Simulation summary

Q: What does HSE06 on r²SCAN geometries give for an O atom (bonded to 2 Ga and 1 Zn; 3.55 Å from the defect) at an O vacancy (charge +2; the missing O was bonded to 1 Ga and 3 Zn; nearest metals Ga at 2.1 Å, Zn at 2.7 Å, Zn at 2.8 Å, Zn at 2.9 Å and Ga at 3.2 Å) in gallium zinc oxide (amorphous, 1 Ga per 1 Zn) (remark: such values missed their lab check; a learned potential made the glass; includes a lasting rearrangement of the glass)?
A: The quadrupole coupling C_Q of ¹⁷O is 5.90 MHz.